Sr2Ga (space group Pnma)
functional: r²SCAN
magnetic moment per atom: 0.00 μB per atom

CdAl2SiP4 (space group Pmn2_1)
functional: r2SCAN+rVV10
magnetic moment per atom: 0.00 μB per atom